First-principles data

LAK on r2SCAN geometries gives an O atom (bonded to 1 In and 3 Zn; 3.64 Å from the defect) at an O vacancy (charge +2; the missing O was bonded to 2 Ga and 1 Zn; nearest metals Zn at 1.7 Å, Ga at 2.6 Å, Ga at 2.8 Å, Ga at 3.6 Å and Ga at 3.7 Å) in amorphous InGaZnO4 of low density (5.24 g/cm³) (remark: such values missed their lab check; a learned potential made the glass; includes a lasting rearrangement of the glass) a C_Q (e²qQ/h) of ¹⁷O of 1.57 MHz.